Computed values

At the PET-OMat-S (machine-learned potential) level, AgZn2GaO4 (P2/m) (-1.2% uniaxial strain along [001]) shows a strain energy of 0.665 meV/atom and a uniaxial stress σ (positive in tension) of -1.480 GPa.
According to PBE, rhombohedral Sc3Al2N5 (No. 166) (-1.5% (0001) biaxial strain) has a strain energy of 7.844 meV/atom and a ⟨σ∥⟩ (tension positive) of -8.342 GPa.
According to SevenNet-0 (machine-learned potential), orthorhombic TaNbP2 (No. 44) (-1.2% (010) biaxial strain) has a strain energy of 3.750 meV/atom and a ⟨σ∥⟩ (tension positive) of -3.166 GPa.
At the PBE+D3(BJ) level, trigonal MgZnO2 (No. 156) (+2% (0001) biaxial strain) shows a strain energy of 5.389 meV/atom and a ⟨σ∥⟩ (tension positive) of 3.469 GPa.
According to SevenNet-l3i5 (machine-learned potential), monoclinic GeSi3O8 (No. 12) ([001] axis strained by +2%, remaining dimensions unchanged) has a strain energy of 3.809 meV/atom and a uniaxial stress σ (positive in tension) of 7.139 GPa.
At the non-SCC DFTB (tight binding) level, SiO2 (P6322) (-1.2% biaxial strain in the (10-10) plane) shows a strain energy of 0.715 meV/atom and a ⟨σ∥⟩ (tension positive) of -0.624 GPa.
According to PBE, trigonal MgCd3Zn4O8 (No. 156) (+2.25% (0001) biaxial strain) has a strain energy of 6.192 meV/atom and a ⟨σ∥⟩ (tension positive) of 3.177 GPa.
At the PBEsol level, hexagonal YAgGe (No. 189) ([11-20] axis strained uniaxially by -2%) shows a strain energy of 3.271 meV/atom and a uniaxial stress σ (positive in tension) of -2.664 GPa.
According to bond-order (force field), trigonal CdZnTe2 (No. 156) ([11-20] axis strained uniaxially by -0.75%) has a strain energy of 0.117 meV/atom and a uniaxial stress σ (positive in tension) of -0.259 GPa.
At the SCAN level, cubic magnesium arsenide (No. 224) (+2.4% (001) biaxial strain) shows a strain energy of 8.893 meV/atom and a ⟨σ∥⟩ (tension positive) of 2.567 GPa.
At the revPBE level, rhombohedral GaAl6P7 (No. 160) ([1-100] axis strained uniaxially by +3%) shows a strain energy of 7.411 meV/atom and a uniaxial stress σ (positive in tension) of 3.712 GPa.
At the PBE level, β-NaS (P63/mmc) (+3% biaxial strain in the (0001) plane) shows a strain energy of 8.710 meV/atom and a ⟨σ∥⟩ (tension positive) of 1.938 GPa.
According to PET-OMat-S (machine-learned potential), rhombohedral CrVO3 (No. 161) (+0.5% (0001) biaxial strain) has a strain energy of 0.543 meV/atom and a ⟨σ∥⟩ (tension positive) of 1.655 GPa.
According to PBE, rhombohedral ScCdInO4 (No. 160) (-3% (11-20) biaxial strain, out-of-plane dimension fixed) has a strain energy of 24.53 meV/atom and a ⟨σ∥⟩ (tension positive) of -9.775 GPa.
At the CHGNet 0.3.0 (machine-learned potential) level, cubic cesium calcium hydride (No. 221) (-1% (111) biaxial strain) shows a strain energy of 0.351 meV/atom and a ⟨σ∥⟩ (tension positive) of -0.360 GPa.
According to PBEsol, a 2D sheet of lead(II) oxide (both in-plane lattice constants changed by +1.5%) has a strain energy of 3.032 meV/atom and an average in-plane stress σ2D (+ tensile, − compressive) of 0.794 N/m.